Relaxed structures from a DFT study of the reaction SiH4(g) + H* → SiH3* + H2(g) (exchange with a surface group; the molecule's H atom bonds to the surface group's H atom, and the rest of the molecule stays on the surface) at a surface P atom on H-covered InP(001)-2×2

They can include metastable forms and reference structures, such as a clean host or a free molecule. Learned potentials proposed many of the starting structures, and made any amorphous part.

A slab (H20In24P32Si), relaxed in r2SCAN+rVV10 with the first 28 atoms held:
77
Lattice="11.7716 0 0 0 11.7716 0 0 0 27.5" pbc="T T F"
H 0.703 0.703 6
H 6.588 0.703 6
H 2.24 2.24 6
H 8.126 2.24 6
H 5.183 5.183 6
H 11.069 5.183 6
H 0.703 6.588 6
H 6.588 6.588 6
H 2.24 8.126 6
H 8.126 8.126 6
H 5.183 11.069 6
H 11.069 11.069 6
P 1.472 1.472 6.929
P 7.357 1.472 6.929
P 4.414 4.414 6.929
P 10.3 4.414 6.929
P 1.472 7.357 6.929
P 7.357 7.357 6.929
P 4.414 10.3 6.929
P 10.3 10.3 6.929
In 2.943 0 8.4
In 8.829 0 8.4
In 0 2.943 8.4
In 5.886 2.943 8.4
In 2.943 5.886 8.4
In 8.829 5.886 8.4
In 0 8.829 8.4
In 5.886 8.829 8.4
P 4.467 1.451 9.881
P 10.236 1.564 9.876
P 7.452 4.347 9.863
P 1.451 4.466 9.867
P 10.353 7.336 9.88
P 4.348 7.452 9.875
P 1.566 10.233 9.863
P 7.334 10.354 9.866
In 0.039 0.024 11.137
In 5.923 5.911 11.133
In 2.998 3.01 11.217
In 8.882 8.897 11.21
In 5.93 0.027 11.488
In 8.89 3.02 11.534
In 0.046 5.911 11.487
In 3.002 8.906 11.537
P 1.51 1.496 12.547
P 7.391 7.387 12.54
P 4.473 4.481 12.58
P 10.356 10.362 12.578
P 7.404 1.514 13.06
P 10.363 4.469 13.099
P 1.516 7.4 13.062
P 4.475 10.356 13.1
In 2.916 0.297 14.289
In 0.123 2.724 14.28
In 5.698 3.061 14.274
In 3.241 5.879 14.292
In 8.802 6.19 14.276
In 6.008 8.613 14.278
In 11.572 8.938 14.277
In 9.126 11.762 14.289
P 2.275 3.71 15.444
P 8.159 9.594 15.442
P 6.655 5.217 15.459
P 0.761 11.093 15.456
P 10.979 0.89 15.824
P 3.843 2.155 15.791
P 5.095 6.78 15.824
P 9.719 8.033 15.803
H 1.94 4.02 16.784
H 6.988 4.89 16.795
H 7.818 9.913 16.778
H 1.077 10.748 16.791
H 3.534 11.282 17.902
H 1.815 1.194 18.211
Si 2.928 0.464 18.864
H 3.954 1.414 19.347
H 2.388 11.465 20.013

A slab (H20In24P32Si), relaxed in r2SCAN+rVV10 with the first 28 atoms held:
77
Lattice="11.7716 0 0 0 11.7716 0 0 0 27.5" pbc="T T F"
H 0.703 0.703 6
H 6.588 0.703 6
H 2.24 2.24 6
H 8.126 2.24 6
H 5.183 5.183 6
H 11.069 5.183 6
H 0.703 6.588 6
H 6.588 6.588 6
H 2.24 8.126 6
H 8.126 8.126 6
H 5.183 11.069 6
H 11.069 11.069 6
P 1.472 1.472 6.929
P 7.357 1.472 6.929
P 4.414 4.414 6.929
P 10.3 4.414 6.929
P 1.472 7.357 6.929
P 7.357 7.357 6.929
P 4.414 10.3 6.929
P 10.3 10.3 6.929
In 2.943 0 8.4
In 8.829 0 8.4
In 0 2.943 8.4
In 5.886 2.943 8.4
In 2.943 5.886 8.4
In 8.829 5.886 8.4
In 0 8.829 8.4
In 5.886 8.829 8.4
P 4.467 1.45 9.88
P 10.233 1.566 9.876
P 7.451 4.347 9.863
P 1.45 4.467 9.867
P 10.352 7.337 9.88
P 4.348 7.45 9.876
P 1.565 10.233 9.863
P 7.336 10.352 9.867
In 0.037 0.025 11.134
In 5.923 5.911 11.136
In 2.999 3.011 11.214
In 8.886 8.899 11.215
In 5.932 0.027 11.486
In 8.886 3.02 11.537
In 0.043 5.912 11.485
In 3.002 8.906 11.535
P 1.505 1.502 12.541
P 7.393 7.388 12.541
P 4.478 4.471 12.582
P 10.363 10.361 12.583
P 7.402 1.513 13.065
P 10.359 4.472 13.098
P 1.514 7.4 13.06
P 4.474 10.359 13.096
In 2.913 0.304 14.277
In 0.118 2.725 14.277
In 5.689 3.05 14.29
In 3.233 5.871 14.28
In 8.8 6.19 14.279
In 6.009 8.618 14.275
In 11.576 8.938 14.287
In 9.128 11.762 14.288
P 2.269 3.708 15.442
P 8.159 9.595 15.444
P 6.651 5.214 15.46
P 0.768 11.099 15.461
P 10.979 0.892 15.823
P 3.829 2.146 15.807
P 5.088 6.776 15.803
P 9.718 8.033 15.806
H 1.93 4.034 16.777
H 6.976 4.904 16.802
H 7.819 9.917 16.779
H 1.106 10.779 16.798
H 7.394 7.365 18.169
H 5.531 8.856 18.623
Si 6.293 7.682 19.112
H 5.394 6.513 19.251
H 6.881 8.011 20.436

A slab (H20In24P32Si), relaxed in r2SCAN+rVV10 with the first 28 atoms held:
77
Lattice="11.7716 0 0 0 11.7716 0 0 0 27.5" pbc="T T F"
H 0.703 0.703 6
H 6.588 0.703 6
H 2.24 2.24 6
H 8.126 2.24 6
H 5.183 5.183 6
H 11.069 5.183 6
H 0.703 6.588 6
H 6.588 6.588 6
H 2.24 8.126 6
H 8.126 8.126 6
H 5.183 11.069 6
H 11.069 11.069 6
P 1.472 1.472 6.929
P 7.357 1.472 6.929
P 4.414 4.414 6.929
P 10.3 4.414 6.929
P 1.472 7.357 6.929
P 7.357 7.357 6.929
P 4.414 10.3 6.929
P 10.3 10.3 6.929
In 2.943 0 8.4
In 8.829 0 8.4
In 0 2.943 8.4
In 5.886 2.943 8.4
In 2.943 5.886 8.4
In 8.829 5.886 8.4
In 0 8.829 8.4
In 5.886 8.829 8.4
P 4.467 1.45 9.881
P 10.233 1.567 9.875
P 7.451 4.347 9.863
P 1.449 4.467 9.866
P 10.352 7.337 9.881
P 4.351 7.45 9.876
P 1.566 10.232 9.863
P 7.336 10.351 9.867
In 0.038 0.026 11.13
In 5.924 5.91 11.136
In 2.997 3.011 11.213
In 8.883 8.895 11.217
In 5.932 0.025 11.486
In 8.887 3.02 11.538
In 0.044 5.911 11.486
In 3.006 8.906 11.535
P 1.506 1.5 12.541
P 7.395 7.381 12.547
P 4.471 4.477 12.58
P 10.357 10.369 12.577
P 7.401 1.513 13.063
P 10.361 4.47 13.1
P 1.52 7.399 13.058
P 4.477 10.355 13.1
In 2.917 0.304 14.279
In 0.122 2.726 14.278
In 5.686 3.051 14.279
In 3.241 5.877 14.291
In 8.801 6.182 14.29
In 6.009 8.609 14.28
In 11.586 8.948 14.266
In 9.128 11.766 14.292
P 2.272 3.709 15.443
P 8.162 9.595 15.443
P 6.647 5.207 15.458
P 0.77 11.1 15.459
P 10.982 0.893 15.824
P 3.833 2.148 15.805
P 5.094 6.776 15.826
P 9.731 8.042 15.786
H 1.929 4.03 16.778
H 6.963 4.863 16.794
H 7.829 9.905 16.783
H 1.097 10.766 16.795
H 9.429 5.438 17.912
H 7.687 7.107 18.172
Si 8.809 6.41 18.845
H 9.82 7.384 19.312
H 8.276 5.663 20.011

A slab (H18In24P32Si), relaxed in r2SCAN+rVV10 with the first 28 atoms held:
75
Lattice="11.7716 0 0 0 11.7716 0 0 0 27.5" pbc="T T F"
H 0.703 0.703 6
H 6.588 0.703 6
H 2.24 2.24 6
H 8.126 2.24 6
H 5.183 5.183 6
H 11.069 5.183 6
H 0.703 6.588 6
H 6.588 6.588 6
H 2.24 8.126 6
H 8.126 8.126 6
H 5.183 11.069 6
H 11.069 11.069 6
P 1.472 1.472 6.929
P 7.357 1.472 6.929
P 4.414 4.414 6.929
P 10.3 4.414 6.929
P 1.472 7.357 6.929
P 7.357 7.357 6.929
P 4.414 10.3 6.929
P 10.3 10.3 6.929
In 2.943 0 8.4
In 8.829 0 8.4
In 0 2.943 8.4
In 5.886 2.943 8.4
In 2.943 5.886 8.4
In 8.829 5.886 8.4
In 0 8.829 8.4
In 5.886 8.829 8.4
P 4.466 1.452 9.881
P 10.236 1.563 9.876
P 7.453 4.346 9.863
P 1.449 4.468 9.866
P 10.352 7.338 9.881
P 4.349 7.45 9.876
P 1.566 10.232 9.863
P 7.335 10.355 9.866
In 0.038 0.023 11.138
In 5.924 5.909 11.134
In 2.997 3.013 11.215
In 8.886 8.903 11.214
In 5.93 0.027 11.486
In 8.89 3.017 11.535
In 0.045 5.913 11.486
In 3.002 8.904 11.537
P 1.505 1.503 12.543
P 7.387 7.394 12.535
P 4.475 4.476 12.582
P 10.363 10.36 12.587
P 7.406 1.51 13.062
P 10.363 4.468 13.095
P 1.516 7.398 13.064
P 4.474 10.357 13.097
In 2.916 0.305 14.278
In 0.12 2.725 14.283
In 5.697 3.054 14.277
In 3.242 5.875 14.29
In 8.794 6.184 14.26
In 6.005 8.612 14.279
In 11.575 8.934 14.289
In 9.128 11.76 14.294
P 2.277 3.707 15.444
P 8.159 9.588 15.444
P 6.664 5.206 15.474
P 0.768 11.098 15.462
P 10.98 0.891 15.828
P 3.84 2.148 15.803
P 5.097 6.775 15.824
P 9.714 8.02 15.801
H 1.942 4.031 16.781
H 7.82 9.906 16.781
H 1.107 10.777 16.798
H 8.3 3.715 17.529
Si 7.218 4.735 17.588
H 6.052 4.185 18.319
H 7.716 5.954 18.265

A slab (H18In24P32Si), relaxed in r2SCAN+rVV10 with the first 28 atoms held:
75
Lattice="11.7716 0 0 0 11.7716 0 0 0 27.5" pbc="T T F"
H 0.703 0.703 6
H 6.588 0.703 6
H 2.24 2.24 6
H 8.126 2.24 6
H 5.183 5.183 6
H 11.069 5.183 6
H 0.703 6.588 6
H 6.588 6.588 6
H 2.24 8.126 6
H 8.126 8.126 6
H 5.183 11.069 6
H 11.069 11.069 6
P 1.472 1.472 6.929
P 7.357 1.472 6.929
P 4.414 4.414 6.929
P 10.3 4.414 6.929
P 1.472 7.357 6.929
P 7.357 7.357 6.929
P 4.414 10.3 6.929
P 10.3 10.3 6.929
In 2.943 0 8.4
In 8.829 0 8.4
In 0 2.943 8.4
In 5.886 2.943 8.4
In 2.943 5.886 8.4
In 8.829 5.886 8.4
In 0 8.829 8.4
In 5.886 8.829 8.4
P 4.466 1.451 9.876
P 10.236 1.564 9.877
P 7.451 4.348 9.867
P 1.448 4.471 9.871
P 10.352 7.338 9.874
P 4.351 7.449 9.873
P 1.56 10.238 9.861
P 7.334 10.354 9.872
In 0.034 0.025 11.144
In 5.919 5.914 11.14
In 3.001 3.01 11.21
In 8.889 8.896 11.212
In 5.941 0.053 11.489
In 8.888 3.016 11.545
In 0.018 5.904 11.488
In 3.001 8.905 11.519
P 1.509 1.502 12.544
P 7.426 7.356 12.54
P 4.506 4.441 12.581
P 10.362 10.356 12.589
P 1.496 7.415 13.045
P 7.394 1.529 13.082
P 10.346 4.478 13.113
P 4.458 10.375 13.079
In 3.124 5.781 14.195
In 6.102 8.728 14.182
In 9.132 0.011 14.279
In 2.922 0.33 14.295
In 0.096 2.718 14.264
In 11.552 8.93 14.306
In 5.788 3.17 14.372
In 8.685 6.089 14.363
P 2.261 3.675 15.454
P 5.224 6.647 15.491
P 8.19 9.603 15.457
P 0.771 11.095 15.458
P 10.983 0.89 15.826
P 3.86 2.164 15.803
P 6.785 5.084 15.804
P 9.701 8.002 15.804
H 1.934 4.057 16.777
H 7.789 9.915 16.778
H 1.1 10.777 16.797
H 3.633 8.267 17.48
Si 4.675 7.208 17.581
H 4.124 6.031 18.295
H 5.86 7.736 18.299

A slab (H18In24P32Si), relaxed in r2SCAN+rVV10 with the first 28 atoms held:
75
Lattice="11.7716 0 0 0 11.7716 0 0 0 27.5" pbc="T T F"
H 0.703 0.703 6
H 6.588 0.703 6
H 2.24 2.24 6
H 8.126 2.24 6
H 5.183 5.183 6
H 11.069 5.183 6
H 0.703 6.588 6
H 6.588 6.588 6
H 2.24 8.126 6
H 8.126 8.126 6
H 5.183 11.069 6
H 11.069 11.069 6
P 1.472 1.472 6.929
P 7.357 1.472 6.929
P 4.414 4.414 6.929
P 10.3 4.414 6.929
P 1.472 7.357 6.929
P 7.357 7.357 6.929
P 4.414 10.3 6.929
P 10.3 10.3 6.929
In 2.943 0 8.4
In 8.829 0 8.4
In 0 2.943 8.4
In 5.886 2.943 8.4
In 2.943 5.886 8.4
In 8.829 5.886 8.4
In 0 8.829 8.4
In 5.886 8.829 8.4
P 4.464 1.454 9.874
P 10.229 1.571 9.875
P 7.445 4.353 9.867
P 1.451 4.464 9.869
P 10.35 7.34 9.875
P 4.351 7.448 9.877
P 1.567 10.231 9.863
P 7.338 10.353 9.87
In 0.032 0.028 11.112
In 3.025 3.032 11.217
In 5.92 5.914 11.165
In 8.867 8.875 11.22
In 5.925 0.035 11.478
In 8.884 3.022 11.539
In 0.037 5.919 11.478
In 3.005 8.902 11.537
P 1.53 1.483 12.521
P 4.493 4.464 12.613
P 7.403 7.37 12.57
P 10.38 10.34 12.569
P 7.356 1.554 13.062
P 10.322 4.514 13.095
P 1.528 7.378 13.056
P 4.497 10.344 13.09
In 0.243 2.908 14.149
In 3.008 0.347 14.246
In 8.939 11.64 14.165
In 3.313 5.925 14.314
In 5.957 8.538 14.303
In 11.533 8.845 14.258
In 5.799 3.231 14.415
In 8.623 6.078 14.404
P 11.042 0.827 15.442
P 0.851 11.017 15.392
P 2.319 3.735 15.459
P 8.13 9.545 15.46
P 3.857 2.162 15.806
P 9.701 8.004 15.806
P 6.742 5.128 15.873
P 5.149 6.722 15.908
H 1.884 4.004 16.78
H 7.842 9.96 16.782
H 1.039 10.846 16.787
Si 10.744 1.193 17.631
H 9.712 2.253 17.738
H 0.25 1.642 18.234
H 10.283 11.716 18.284
